Computed values

HSE06 run on Cs(NH3)NH2 (space group Pnma), Ca atom occupying a Cs lattice site (Ca_Cs) finished: transition level above valence band (+1/0) = 3.77 eV, transition level below conduction band (+1/0) = 0.16 eV